Relaxed structures from a DFT study of Al on Si's site next to a vacancy of Si in SiC (P63mc)

They can include metastable forms and reference structures, such as a clean host or a free molecule. Learned potentials proposed many of the starting structures, and made any amorphous part.

A periodic cell (AlC80Si78, charge -3, net moment 2 μB), relaxed in HSE06:
159
Lattice="-6.1558 10.6622 0 7.6948 -2.6655 -10.0772 -12.3116 -5.3311 0" pbc="T T T"
Si 4.596 -2.667 -10.073
Si -4.621 2.679 -10.055
Si -0.013 5.319 -10.066
Si -1.543 2.678 -10.043
C -6.159 -5.33 -8.188
C -3.081 -5.333 -8.189
C -7.695 -2.667 -8.189
C -4.616 -2.662 -8.193
C -1.536 -2.666 -8.192
C 1.544 -2.673 -8.195
C 4.614 -2.668 -8.188
C -9.232 -0.001 -8.186
C -6.162 0 -8.193
C -3.074 0.006 -8.194
C 0.006 0.001 -8.184
C 3.075 -0.002 -8.194
C -10.776 2.665 -8.186
C -7.7 2.664 -8.194
C -4.631 2.66 -8.168
C -1.518 2.658 -8.157
C 1.542 2.665 -8.185
C -6.149 5.329 -8.2
C 0.004 5.327 -8.178
C -3.058 5.315 -8.043
Si -4.617 -6.219 -7.553
Si -6.153 -3.554 -7.554
Si -3.073 -3.554 -7.559
Si 0.014 -3.565 -7.571
Si -7.694 -0.889 -7.556
Si -4.614 -0.879 -7.568
Si -1.537 -0.888 -7.564
Si 1.539 -0.909 -7.566
Si 4.609 -0.9 -7.562
Si -9.235 1.78 -7.557
Si -6.156 1.783 -7.554
Si -3.077 1.791 -7.56
Si 3.076 1.771 -7.559
Si -7.677 4.447 -7.571
Si 1.535 4.444 -7.554
Si -4.575 4.463 -7.58
Si -1.568 4.456 -7.557
Si -3.079 7.052 -7.581
Si -0.01 7.103 -7.559
Si 0.002 1.774 -7.544
C -7.703 -6.221 -5.678
C -9.235 -3.558 -5.667
C -6.153 -3.552 -5.668
C -3.079 -3.552 -5.671
C -10.764 -0.89 -5.656
C -7.693 -0.89 -5.664
C -4.616 -0.874 -5.687
C -1.54 -0.887 -5.667
C 1.534 -0.89 -5.665
C -12.313 1.777 -5.658
C -9.236 1.777 -5.661
C -6.163 1.777 -5.665
C -3.075 1.787 -5.663
C -10.775 4.444 -5.663
C -7.69 4.439 -5.682
C -4.633 4.433 -5.652
C -6.153 7.105 -5.669
C -3.079 7.127 -5.653
C 0.008 1.771 -5.649
C -1.509 4.43 -5.636
Si -3.075 5.329 -5.078
Si -6.168 -5.334 -5.027
Si -10.768 -2.668 -5.032
Si -7.691 -2.672 -5.034
Si -1.538 -2.672 -5.044
Si -4.615 -2.647 -5.029
Si -12.308 -0.003 -5.029
Si -9.227 0 -5.031
Si -6.152 0.006 -5.038
Si -3.081 0.011 -5.045
Si -0.002 -0.005 -5.036
Si 3.074 -0.005 -5.039
Si -10.776 2.671 -5.032
Si -7.693 2.671 -5.036
Si -4.623 2.673 -5.039
Si -1.532 2.67 -5.031
Si -9.222 5.329 -5.03
Si -6.153 5.324 -5.04
Si -4.614 7.993 -5.04
Si -1.549 7.998 -5.037
C -9.256 -5.333 -3.15
C -7.699 -2.675 -3.167
C -4.623 -2.567 -3.189
C -6.157 0.021 -3.17
C -3.073 0.024 -3.166
C -12.387 5.294 -3.184
C -9.164 5.3 -3.185
C -3.073 5.329 -3.16
C -7.696 7.994 -3.164
C -10.773 -2.664 -3.145
C -12.301 0.006 -3.139
C -9.228 0 -3.144
C -0.01 -0.003 -3.145
C -13.856 2.655 -3.146
C -10.771 2.673 -3.144
C -7.692 2.66 -3.149
C -4.616 2.667 -3.148
C -1.535 2.668 -3.141
C -6.143 5.336 -3.146
C -4.624 7.996 -3.146
Si -7.694 -4.451 -2.527
Si -10.783 -4.445 -2.518
Si -12.31 -1.773 -2.516
Si -9.218 -1.783 -2.506
Si -6.155 -1.76 -2.491
Si -3.097 -1.766 -2.541
Si -13.854 0.886 -2.524
Si -10.764 0.898 -2.513
Si -7.681 0.889 -2.509
Si -4.621 0.886 -2.524
Si -1.548 0.892 -2.514
Si -15.394 3.552 -2.523
Si -12.323 3.571 -2.521
Si -9.222 3.577 -2.522
Si -6.157 3.557 -2.522
Si -3.08 3.557 -2.524
Si -7.701 6.211 -2.526
Si -4.61 6.216 -2.525
Al -10.778 6.255 -2.507
Si -6.17 8.878 -2.515
C -6.287 -1.698 -0.708
C -2.909 -1.677 -0.706
C -10.784 -4.444 -0.623
C -12.321 -1.771 -0.622
C -9.261 -1.785 -0.617
C -13.855 0.885 -0.625
C -10.77 0.895 -0.62
C -7.696 0.916 -0.617
C -4.623 0.894 -0.63
C -1.541 0.903 -0.618
C -12.326 3.546 -0.622
C -15.392 3.554 -0.626
C -9.224 3.559 -0.621
C -6.156 3.56 -0.624
C -3.084 3.556 -0.624
C -10.772 6.04 -0.588
C -13.861 6.218 -0.628
C -7.691 6.217 -0.62
C -4.614 6.22 -0.623
C -6.148 8.879 -0.618
Si -10.78 -2.663 -0.001
Si -7.647 -2.644 -0.029
Si -6.157 -0.053 -0.024
Si -12.308 0.006 -0.004
Si -9.222 -0.003 -0.009
Si -0.01 -0.003 0
Si -16.926 2.666 -0.001
Si -13.852 2.666 -0.006
Si -10.77 2.682 -0.01
Si -7.699 2.67 -0.001
Si -4.625 2.659 -0.007
Si -1.544 2.671 0
Si -15.387 5.338 -0.007
Si -6.16 5.334 -0.002
Si -3.08 5.329 -0.002

A periodic cell (AlC80Si78, charge -2, net moment 3 μB), relaxed in HSE06:
159
Lattice="-6.1558 10.6622 0 7.6948 -2.6655 -10.0772 -12.3116 -5.3311 0" pbc="T T T"
C -6.156 -5.329 -8.19
C -3.08 -5.332 -8.191
C -7.695 -2.668 -8.188
C -4.616 -2.664 -8.191
C -1.538 -2.666 -8.19
C 1.541 -2.666 -8.19
C 4.618 -2.666 -8.192
C -9.232 -0.001 -8.187
C -6.16 -0.003 -8.191
C -3.075 0.001 -8.192
C 0.004 -0.001 -8.187
C 3.077 -0.001 -8.192
C -10.774 2.665 -8.189
C -7.698 2.663 -8.192
C -4.627 2.66 -8.185
C -1.528 2.661 -8.182
C 1.542 2.665 -8.188
C -6.155 5.331 -8.193
C 0.002 5.331 -8.188
C -3.077 5.334 -8.11
Si -4.617 -6.22 -7.555
Si -6.154 -3.555 -7.553
Si -3.077 -3.554 -7.556
Si 0.005 -3.558 -7.561
Si -7.694 -0.89 -7.556
Si -4.615 -0.884 -7.562
Si -1.538 -0.888 -7.56
Si 1.54 -0.895 -7.559
Si 4.615 -0.894 -7.561
Si -9.234 1.778 -7.558
Si -6.156 1.778 -7.558
Si -3.078 1.786 -7.567
Si -0.001 1.777 -7.556
Si 3.077 1.774 -7.559
Si -7.689 4.443 -7.563
Si -4.604 4.446 -7.559
Si -1.552 4.447 -7.559
Si 1.535 4.444 -7.56
Si -3.077 7.093 -7.553
Si -0.004 7.106 -7.559
C -7.696 -6.22 -5.674
C -9.233 -3.556 -5.665
C -6.154 -3.553 -5.665
C -3.078 -3.553 -5.667
C -10.77 -0.889 -5.662
C -7.695 -0.891 -5.663
C -4.616 -0.882 -5.678
C -1.539 -0.888 -5.665
C 1.539 -0.888 -5.662
C -12.311 1.778 -5.661
C -9.235 1.777 -5.662
C -6.161 1.776 -5.664
C -3.077 1.781 -5.667
C 0.003 1.774 -5.658
C -10.773 4.442 -5.667
C -7.695 4.442 -5.676
C -4.625 4.438 -5.654
C -1.529 4.439 -5.653
C -6.154 7.107 -5.664
C -3.076 7.119 -5.651
Si -9.229 -5.334 -5.035
Si -6.146 -5.327 -5.023
Si -7.691 -2.67 -5.035
Si -4.615 -2.67 -5.025
Si -1.539 -2.669 -5.037
Si -12.311 0 -5.036
Si -9.231 0 -5.036
Si -6.153 0 -5.038
Si -3.08 0.004 -5.04
Si 0 -0.002 -5.037
Si -13.851 2.671 -5.032
Si -10.774 2.67 -5.034
Si -7.696 2.671 -5.036
Si -4.621 2.666 -5.039
Si -1.538 2.667 -5.039
Si 1.541 2.664 -5.038
Si -9.243 5.336 -5.024
Si -6.16 5.328 -5.034
Si -3.079 5.331 -5.048
Si -4.615 7.996 -5.036
C -7.704 -2.667 -3.157
C -4.615 -2.493 -3.197
C -6.164 0.011 -3.158
C -3.069 0.018 -3.158
C -12.431 5.258 -3.196
C -9.116 5.263 -3.197
C -3.076 5.327 -3.151
C -7.685 7.998 -3.158
C -9.243 -5.328 -3.147
C -10.775 -2.665 -3.149
C -12.308 0.001 -3.147
C -9.234 -0.002 -3.148
C -0.003 0.001 -3.147
C -13.85 2.654 -3.145
C -10.772 2.661 -3.148
C -7.696 2.66 -3.149
C -4.619 2.664 -3.149
C -1.537 2.67 -3.149
C -6.148 5.337 -3.145
C -4.614 7.998 -3.147
Si -10.775 -4.444 -2.519
Si -7.675 -4.439 -2.514
Si -12.312 -1.774 -2.519
Si -9.232 -1.78 -2.516
Si -6.169 -1.779 -2.507
Si -3.062 -1.775 -2.508
Si -13.852 0.885 -2.52
Si -10.77 0.892 -2.517
Si -7.693 0.892 -2.517
Si -4.618 0.882 -2.523
Si -1.54 0.894 -2.517
Si -15.383 3.556 -2.521
Si -12.3 3.564 -2.512
Si -9.244 3.57 -2.514
Si -6.162 3.557 -2.522
Si -3.081 3.552 -2.522
Si -7.714 6.226 -2.514
Si -4.614 6.219 -2.521
Si -6.156 8.882 -2.516
C -6.241 -1.728 -0.658
C -9.145 8.937 -0.658
C -10.775 -4.442 -0.624
C -12.315 -1.772 -0.625
C -9.253 -1.78 -0.623
C -13.855 0.878 -0.624
C -10.773 0.888 -0.623
C -7.699 0.9 -0.622
C -4.617 0.885 -0.627
C -1.529 0.909 -0.622
C -12.324 3.527 -0.622
C -9.221 3.535 -0.623
C -15.384 3.552 -0.625
C -6.155 3.555 -0.624
C -3.081 3.552 -0.625
C -13.857 6.219 -0.623
C -7.688 6.222 -0.622
C -4.612 6.219 -0.623
C -6.135 8.884 -0.621
C -10.773 6.127 -0.502
Si -13.849 -2.66 -0.001
Si -10.779 -2.665 -0.001
Si -7.693 -2.657 -0.012
Si -12.31 0.002 -0.002
Si -9.232 -0.001 -0.004
Si -6.167 -0.01 -0.012
Si -3.065 -0.006 -0.012
Si 0 0 -0.003
Si -16.92 2.667 -0.002
Si -13.851 2.657 -0.004
Si -10.77 2.67 -0.005
Si -7.696 2.663 -0.003
Si -4.62 2.658 -0.006
Si -15.385 5.334 -0.006
Si -12.307 5.315 -0.023
Si -9.238 5.318 -0.022
Si -6.16 5.334 -0.005
Si -3.08 5.326 -0.001
Al -10.772 7.998 -0.05
Si -7.695 8.007 -0.01

A periodic cell (AlC80Si78, net moment 1 μB), relaxed in HSE06:
159
Lattice="-6.1558 10.6622 0 7.6948 -2.6655 -10.0772 -12.3116 -5.3311 0" pbc="T T T"
Si 0.005 -5.329 -10.076
Si -4.617 -2.666 -10.075
Si -1.538 -2.668 -10.075
Si -6.158 0.004 -10.072
Si -3.08 0.001 -10.076
Si -7.68 2.673 -10.069
Si -4.615 2.67 -10.076
Si 1.544 2.664 -10.076
C -6.302 -5.254 -8.25
C -2.908 -5.237 -8.265
C -10.846 2.39 -8.334
C -7.691 -2.669 -8.189
C -4.616 -2.661 -8.186
C -1.535 -2.655 -8.187
C 1.534 -2.659 -8.188
C 4.589 -2.668 -8.189
C -9.248 -0.08 -8.225
C -6.155 0.005 -8.185
C -3.078 0.002 -8.187
C -0.002 0 -8.188
C 3.072 0 -8.188
C -7.607 2.711 -8.219
C -4.594 2.668 -8.188
C -1.532 2.663 -8.19
C 1.535 2.653 -8.187
C -6.131 5.35 -8.188
C -3.074 5.333 -8.19
C -0.001 5.312 -8.195
Si -3.083 -3.54 -7.55
Si 0 -3.548 -7.557
Si -7.696 -0.884 -7.556
Si -4.62 -0.882 -7.556
Si -1.54 -0.884 -7.558
Si 1.533 -0.888 -7.557
Si -6.142 1.792 -7.563
Si -3.072 1.778 -7.558
Si 0.002 1.773 -7.558
Si 3.08 1.776 -7.557
Si -7.662 4.429 -7.556
Si -4.608 4.442 -7.558
Si -1.548 4.434 -7.555
Si 1.545 4.432 -7.558
Si -3.097 7.106 -7.555
Si -6.139 -3.542 -7.542
Si 4.602 -0.908 -7.539
Al -9.174 1.799 -7.509
Si -0.069 7.093 -7.534
C -7.704 -6.223 -5.657
C -9.233 -3.554 -5.663
C -6.157 -3.551 -5.659
C -3.08 -3.55 -5.663
C -10.771 -0.887 -5.662
C -7.697 -0.885 -5.662
C -4.619 -0.889 -5.663
C -1.541 -0.887 -5.664
C 1.536 -0.888 -5.663
C -12.321 1.772 -5.657
C -6.156 1.781 -5.661
C -3.078 1.777 -5.664
C 0 1.778 -5.664
C -7.688 4.439 -5.663
C -4.614 4.443 -5.663
C -1.54 4.441 -5.665
C -6.156 7.109 -5.662
C -3.081 7.108 -5.662
C -9.23 1.775 -5.558
C -10.783 4.434 -5.464
Si -6.176 -5.323 -5.038
Si -7.697 -2.659 -5.041
Si -4.617 -2.664 -5.035
Si -1.539 -2.664 -5.044
Si -9.233 0.008 -5.023
Si -6.159 0.005 -5.041
Si -3.082 0 -5.044
Si -0.002 0.002 -5.044
Si 3.072 0.002 -5.038
Si -10.767 2.635 -5.02
Si -7.699 2.663 -5.017
Si -4.619 2.665 -5.041
Si -1.54 2.665 -5.045
Si 1.54 2.668 -5.043
Si -9.216 5.336 -5.049
Si -6.154 5.33 -5.041
Si -3.078 5.33 -5.04
Si 0 5.324 -5.038
Si -4.619 7.997 -5.04
Si -1.545 7.996 -5.027
C -9.233 -5.33 -3.151
C -10.771 -2.665 -3.154
C -7.693 -2.663 -3.155
C -6.157 0.002 -3.15
C -3.083 -0.001 -3.156
C -0.002 0.001 -3.155
C -4.616 2.667 -3.15
C -1.539 2.668 -3.158
C -6.153 5.331 -3.152
C -3.075 5.332 -3.154
C -7.697 7.996 -3.154
C -4.615 7.997 -3.152
C -4.617 -2.665 -3.149
C -12.312 0 -3.15
C -9.234 -0.009 -3.134
C -13.853 2.666 -3.144
C -10.784 2.662 -3.122
C -7.685 2.671 -3.13
C -12.319 5.335 -3.142
C -9.229 5.332 -3.146
Si -10.77 -4.441 -2.529
Si -7.695 -4.435 -2.518
Si -12.31 -1.776 -2.527
Si -9.229 -1.777 -2.52
Si -6.156 -1.774 -2.52
Si -3.079 -1.777 -2.522
Si -13.85 0.889 -2.517
Si -10.772 0.883 -2.508
Si -7.696 0.89 -2.514
Si -4.62 0.89 -2.522
Si -1.547 0.892 -2.54
Si -15.39 3.557 -2.514
Si -12.315 3.557 -2.509
Si -9.234 3.552 -2.515
Si -6.152 3.556 -2.512
Si -3.079 3.556 -2.528
Si -10.772 6.219 -2.521
Si -7.691 6.218 -2.52
Si -4.615 6.216 -2.525
Si -6.157 8.882 -2.538
C -10.77 -4.444 -0.634
C -12.309 -1.776 -0.633
C -9.224 -1.776 -0.632
C -6.152 -1.774 -0.626
C -13.849 0.889 -0.622
C -10.774 0.885 -0.615
C -7.695 0.889 -0.62
C -4.618 0.89 -0.625
C -1.552 0.893 -0.65
C -15.391 3.558 -0.623
C -12.315 3.557 -0.617
C -9.234 3.554 -0.62
C -6.152 3.554 -0.618
C -3.079 3.556 -0.632
C -13.843 6.228 -0.635
C -10.769 6.221 -0.626
C -7.692 6.217 -0.625
C -4.614 6.211 -0.637
C -9.232 8.887 -0.626
C -6.157 8.866 -0.639
Si -0.011 0.012 -0.077
Si -10.773 -2.668 -0.023
Si -15.387 0 -0.002
Si -6.157 0.001 0
Si -3.083 0 -0.005
Si -7.694 2.666 0
Si -4.614 2.666 0
Si -1.527 2.662 -0.028
Si -9.233 5.33 -0.001
Si -10.773 7.997 -0.003
Si -7.698 7.992 -0.006
Si -4.613 7.987 -0.002

A periodic cell (AlC80Si78, net moment 1 μB), relaxed in HSE06:
159
Lattice="-6.1558 10.6622 0 7.6948 -2.6655 -10.0772 -12.3116 -5.3311 0" pbc="T T T"
Si -3.076 -0.005 -10.075
C -6.157 -5.329 -8.192
C -3.08 -5.331 -8.192
C -7.695 -2.667 -8.192
C -4.617 -2.665 -8.193
C -1.538 -2.666 -8.192
C 1.539 -2.667 -8.195
C 4.618 -2.666 -8.196
C -9.232 -0.001 -8.189
C -6.159 -0.004 -8.193
C -3.076 0 -8.191
C 0.003 -0.002 -8.191
C 3.077 -0.001 -8.195
C -10.774 2.666 -8.19
C -7.699 2.664 -8.194
C -4.619 2.663 -8.178
C -1.535 2.664 -8.175
C 1.543 2.665 -8.191
C -6.157 5.331 -8.193
C 0.003 5.332 -8.189
C -3.077 5.317 -8.108
Si -4.619 -6.219 -7.562
Si -6.156 -3.554 -7.563
Si -3.076 -3.554 -7.565
Si 0.003 -3.556 -7.563
Si -7.698 -0.892 -7.559
Si -4.617 -0.889 -7.566
Si -1.536 -0.891 -7.56
Si 1.542 -0.894 -7.561
Si 4.615 -0.892 -7.568
Si -9.237 1.777 -7.559
Si -6.169 1.769 -7.559
Si -3.077 1.774 -7.558
Si 0.014 1.769 -7.555
Si 3.079 1.773 -7.561
Si -7.693 4.444 -7.567
Si -4.616 4.447 -7.553
Si -1.538 4.448 -7.552
Si 1.539 4.444 -7.559
Si -3.077 7.106 -7.56
Si -0.002 7.108 -7.56
C -7.701 -6.221 -5.675
C -9.235 -3.556 -5.668
C -6.157 -3.552 -5.669
C -3.076 -3.552 -5.67
C -10.77 -0.888 -5.664
C -7.696 -0.89 -5.666
C -4.616 -0.882 -5.674
C -1.539 -0.889 -5.667
C 1.538 -0.889 -5.666
C -12.311 1.778 -5.663
C -9.235 1.778 -5.664
C -6.158 1.776 -5.668
C -3.077 1.78 -5.667
C 0.001 1.775 -5.664
C -10.773 4.444 -5.666
C -7.69 4.441 -5.675
C -4.623 4.437 -5.656
C -1.529 4.438 -5.655
C -6.153 7.107 -5.668
C -3.077 7.112 -5.66
Si -6.153 -5.326 -5.057
Si -4.616 -2.673 -5.058
Si -9.238 5.337 -5.057
Si -7.699 -2.667 -5.043
Si -1.534 -2.667 -5.044
Si -12.308 0 -5.039
Si -9.233 0 -5.04
Si -6.157 -0.001 -5.045
Si -3.076 0.002 -5.045
Si 0 -0.003 -5.041
Si 3.076 -0.001 -5.042
Si -10.773 2.668 -5.04
Si -7.696 2.668 -5.044
Si -4.619 2.664 -5.039
Si -1.536 2.666 -5.039
Si 1.54 2.666 -5.041
Si -6.156 5.331 -5.039
Si -3.076 5.329 -5.047
Si -4.615 7.996 -5.041
Si -1.539 7.998 -5.042
C -9.252 -5.33 -3.153
C -10.779 -2.664 -3.153
C -7.711 -2.664 -3.16
C -4.616 -2.475 -3.205
C -12.309 0.002 -3.15
C -9.236 0.001 -3.151
C -6.16 0.011 -3.164
C -3.073 0.014 -3.164
C -0.004 0.001 -3.152
C -13.855 2.657 -3.152
C -7.689 2.662 -3.156
C -4.617 2.663 -3.152
C -1.539 2.668 -3.153
C -12.481 5.244 -3.21
C -9.065 5.247 -3.211
C -6.138 5.333 -3.151
C -3.074 5.327 -3.155
C -7.679 7.999 -3.16
C -4.612 7.997 -3.152
C -10.772 2.664 -3.148
Si -10.783 -4.439 -2.521
Si -7.717 -4.426 -2.514
Si -12.314 -1.774 -2.521
Si -9.244 -1.775 -2.519
Si -6.196 -1.768 -2.506
Si -3.036 -1.765 -2.506
Si -13.851 0.881 -2.523
Si -10.772 0.887 -2.519
Si -7.697 0.889 -2.519
Si -4.617 0.885 -2.523
Si -1.536 0.896 -2.519
Si -12.308 3.537 -2.512
Si -9.238 3.541 -2.512
Si -15.388 3.555 -2.523
Si -6.153 3.556 -2.522
Si -3.079 3.552 -2.523
Si -7.673 6.238 -2.513
Si -4.605 6.221 -2.522
Si -6.146 8.888 -2.518
C -6.25 -1.724 -0.66
C -9.137 8.941 -0.659
C -10.777 -4.439 -0.627
C -12.316 -1.77 -0.627
C -9.257 -1.778 -0.625
C -13.854 0.88 -0.628
C -10.774 0.89 -0.625
C -7.703 0.902 -0.627
C -4.617 0.885 -0.63
C -1.528 0.91 -0.626
C -12.321 3.529 -0.625
C -9.225 3.537 -0.625
C -15.384 3.554 -0.627
C -6.154 3.555 -0.627
C -3.081 3.553 -0.628
C -13.864 6.224 -0.625
C -7.681 6.226 -0.623
C -4.61 6.221 -0.627
C -6.133 8.885 -0.624
C -10.774 6.145 -0.322
Si -13.849 -2.657 -0.004
Si -10.783 -2.663 -0.004
Si -7.705 -2.65 -0.006
Si -12.312 0.001 -0.005
Si -9.235 0 -0.005
Si -6.17 0.003 -0.013
Si -3.06 0.007 -0.014
Si -0.001 0.002 -0.004
Si -16.92 2.667 -0.002
Si -13.86 2.65 -0.004
Si -7.687 2.66 -0.003
Si -4.617 2.66 -0.007
Si -15.401 5.331 -0.005
Si -12.373 5.286 -0.003
Si -9.174 5.29 -0.001
Si -6.144 5.331 -0.003
Si -3.079 5.326 -0.004
Si -7.683 8.014 -0.003
Al -10.772 8.076 -0.045

A periodic cell (AlC80Si78, charge -1, net moment 2 μB), relaxed in HSE06:
159
Lattice="-6.1558 10.6622 0 7.6948 -2.6655 -10.0772 -12.3116 -5.3311 0" pbc="T T T"
C -6.156 -5.328 -8.188
C -3.08 -5.331 -8.188
C -7.695 -2.668 -8.187
C -4.617 -2.664 -8.189
C -1.538 -2.666 -8.189
C 1.54 -2.666 -8.191
C 4.618 -2.665 -8.192
C -9.232 -0.001 -8.187
C -6.16 -0.003 -8.191
C -3.075 0.001 -8.191
C 0.004 -0.001 -8.187
C 3.077 -0.001 -8.191
C -10.773 2.666 -8.187
C -7.698 2.665 -8.191
C -4.621 2.663 -8.194
C -1.533 2.664 -8.192
C 1.542 2.665 -8.188
C -6.156 5.332 -8.192
C 0.003 5.332 -8.188
C -3.077 5.329 -8.121
Si -4.618 -6.22 -7.558
Si -6.155 -3.553 -7.556
Si -3.077 -3.553 -7.559
Si 0.005 -3.557 -7.561
Si -7.695 -0.89 -7.556
Si -4.616 -0.883 -7.564
Si -1.537 -0.888 -7.559
Si 1.54 -0.894 -7.559
Si 4.614 -0.894 -7.564
Si -9.235 1.778 -7.558
Si -6.157 1.778 -7.563
Si -3.077 1.784 -7.569
Si 0.001 1.777 -7.559
Si 3.077 1.774 -7.558
Si -7.69 4.444 -7.565
Si -4.605 4.448 -7.562
Si -1.549 4.449 -7.561
Si 1.536 4.444 -7.559
Si -3.077 7.094 -7.558
Si -0.004 7.107 -7.559
C -7.699 -6.221 -5.67
C -9.234 -3.555 -5.664
C -6.154 -3.552 -5.661
C -3.078 -3.551 -5.664
C -10.77 -0.888 -5.662
C -7.694 -0.89 -5.663
C -4.616 -0.877 -5.676
C -1.539 -0.888 -5.665
C 1.538 -0.888 -5.663
C -12.311 1.778 -5.661
C -9.235 1.778 -5.662
C -6.158 1.779 -5.669
C -3.076 1.784 -5.671
C 0.001 1.776 -5.663
C -10.773 4.443 -5.663
C -7.692 4.442 -5.672
C -4.624 4.438 -5.659
C -1.529 4.44 -5.657
C -6.154 7.108 -5.665
C -3.078 7.116 -5.656
Si -6.151 -5.327 -5.045
Si -7.696 -2.667 -5.037
Si -4.615 -2.662 -5.043
Si -1.536 -2.666 -5.039
Si -9.232 0 -5.037
Si -6.155 0.004 -5.041
Si -3.077 0.008 -5.043
Si -0.001 0 -5.039
Si 3.077 -0.001 -5.038
Si -10.774 2.667 -5.035
Si -7.694 2.668 -5.04
Si -4.618 2.667 -5.041
Si -1.537 2.669 -5.04
Si 1.539 2.665 -5.04
Si -9.239 5.336 -5.046
Si -6.154 5.33 -5.038
Si -3.077 5.33 -5.05
Si 0.001 5.33 -5.038
Si -4.615 7.996 -5.038
Si -1.541 7.997 -5.036
C -10.777 -2.665 -3.15
C -7.705 -2.665 -3.157
C -4.614 -2.448 -3.204
C -6.164 0.018 -3.161
C -3.068 0.025 -3.161
C -7.69 2.658 -3.152
C -4.617 2.665 -3.151
C -1.536 2.672 -3.151
C -12.482 5.23 -3.202
C -9.065 5.236 -3.203
C -3.076 5.326 -3.154
C -7.684 8 -3.158
C -9.25 -5.33 -3.149
C -12.308 0.001 -3.148
C -9.234 -0.001 -3.148
C -0.004 0.002 -3.149
C -13.857 2.649 -3.148
C -10.772 2.661 -3.147
C -6.141 5.334 -3.148
C -4.614 7.998 -3.148
Si -10.782 -4.441 -2.518
Si -7.708 -4.43 -2.507
Si -12.312 -1.774 -2.519
Si -9.238 -1.778 -2.516
Si -6.185 -1.76 -2.504
Si -3.045 -1.755 -2.504
Si -13.854 0.879 -2.52
Si -10.771 0.886 -2.516
Si -7.694 0.891 -2.516
Si -4.617 0.887 -2.522
Si -1.537 0.9 -2.517
Si -12.31 3.532 -2.505
Si -9.235 3.539 -2.506
Si -15.388 3.554 -2.519
Si -6.156 3.556 -2.521
Si -3.08 3.553 -2.522
Si -7.681 6.236 -2.506
Si -4.607 6.22 -2.52
Si -6.151 8.886 -2.515
C -6.245 -1.726 -0.658
C -9.141 8.941 -0.658
C -10.776 -4.441 -0.624
C -12.316 -1.771 -0.624
C -9.255 -1.779 -0.623
C -13.855 0.878 -0.624
C -10.773 0.887 -0.622
C -7.7 0.9 -0.623
C -4.617 0.886 -0.627
C -1.529 0.91 -0.623
C -12.324 3.523 -0.622
C -9.221 3.531 -0.623
C -15.384 3.553 -0.624
C -6.154 3.555 -0.624
C -3.081 3.552 -0.625
C -13.861 6.221 -0.622
C -7.683 6.224 -0.621
C -4.611 6.22 -0.623
C -6.134 8.885 -0.621
C -10.773 6.127 -0.511
Al -10.771 8.02 -0.056
Si -13.849 -2.658 -0.001
Si -10.781 -2.664 -0.001
Si -7.698 -2.653 -0.008
Si -12.311 0.001 -0.001
Si -9.233 -0.001 -0.003
Si -6.167 -0.005 -0.01
Si -3.063 0 -0.011
Si -0.001 0.001 -0.002
Si -16.92 2.667 -0.001
Si -13.856 2.652 -0.002
Si -10.77 2.664 0
Si -7.691 2.66 0
Si -4.618 2.659 -0.005
Si -15.392 5.333 -0.003
Si -12.327 5.304 -0.026
Si -9.218 5.308 -0.025
Si -6.152 5.333 -0.002
Si -3.079 5.325 0
Si -7.69 8.012 -0.006
